First-principles data

cubic silicon nitride; DFT (r2SCAN); bulk modulus: 322 GPa; vs measured: bulk modulus 290 GPa (γ, spinel, equation of state)
BaPoO3 [Pnma]; DFT (r2SCAN); bulk modulus: 124 GPa
LiSrCaMg₂ScN₄ [P2₁/m, monoclinic], gap: HSE06, wavelength: 589, thickness: 500; an independent-particle absorption spectrum (r2SCAN, shifted to HSE06's gap); calculated height of the onset of absorption above the band gap: 0.29 eV; refractive index at 589 nm: 2.33; birefringence at 589 nm: 0.104
FeB-type lanthanum monosilicide; DFT (r2SCAN); largest atomic moment: 0.08 μB; magnetisation: 0.00 T; size of the spin polarisation at Fermi level: 0.00 %; lead of parallel spins over the best other order: -7 meV per magnetic atom
Ba2Be2HfO6 [R-3m], (0001) surface, sites: 1; the study of adsorption in the RPA (on RPBE's orbitals and r2SCAN's structures); adsorption energy of F in the RPA: 1.12 eV
NaTa₇Sn₂C₆ [P3̄m1, trigonal]; DFT (r2SCAN); density: 12.03 g/cm³; energy above competing phases: 56 meV/atom; cohesive energy: 7.37 eV/atom; states at Fermi level: 0.36 per eV per atom
Ca₃VAs₃ [Pnma, orthorhombic], (001) face; DFT (r2SCAN) (remark: on (001), with the saddle 0.12 eV below the gas); barrier to splitting gaseous NH3 in r2SCAN: 0.00 eV
K₂CuPO₄ [C2/m, monoclinic]; hybrid DFT (HSE06); net magnetic moment: 0.00 μB/atom
CaAg₁₆In₁₅Se₁₆S₁₅At [P1, triclinic]; HSEsol; formation energy: -0.56 eV/atom
Ti2InN [P63/mmc]; hybrid DFT (HSE06); calculated band gap: 0.00 eV; vs measured: band gap 0 eV (Cr2AlC type, a metal, no gap)
LaB₂C [R3̄m, rhombohedral], (011̄2) face; DFT (r2SCAN); surface energy: 1.08 J/m2
TaMo [Pm-3m], (110) surface; the study of adsorption in HSE06+D4 (starting from r2SCAN's structures); adsorption energy of H by HSE06+D4: -1.16 eV; adsorption energy of N by HSE06+D4: -2.25 eV; adsorption energy of H less that of N by HSE06+D4: 1.09 eV
La₄RuGaTe₂ [R3̄m, rhombohedral], (011̄5) face; DFT (r2SCAN); surface energy: 0.53 J/m2
Co8ZnAl7 [Pm-3m]; DFT (r2SCAN); formation energy: -0.46 eV/atom
Pd₂Cu₃Hg₂ [I4mm, tetragonal], (107) face; DFT (r2SCAN); surface energy: 1.11 J/m2
BaYSnP3 [Cmcm]; r2SCAN+rVV10; formation energy: -1.04 eV/atom